DFT results

Calculations on Bi2O4Pb in I4/mmm, no. 139 with r2SCAN+rVV10 yield a ΔE_f of -1.14 eV/atom.